Calculated properties

PBEsol predicts that FeNi3Ga12 (space group Amm2) has an average distance d_avg from Fe to the 9 nearest atoms of 2.410 Å.

PBEsol gives FeNiGa6 (space group Pmn21, orthorhombic) an average distance d_avg from Fe to the 9 nearest atoms of 2.419 Å.